First-principles data

formula & case & theory & remark & stable charge state q for E$_F$ anywhere in the Si$_{0.75}$Ge$_{0.25}$ band gap [e] \\
\hline
interstitial H near the interface of HfO2/SiO2 on Si0.75Ge0.25(001) strained to Si & 0.3 Å into the amorphous SiO2 from interface 4, the lower (001) face of Si0.75Ge0.25 against SiO2, bonded to 1 O at charge +1, bonded to 1 Si at charge -1 & TASK & one site in one model; shallow levels aren't counted; its depth differs with its charge & -1 \\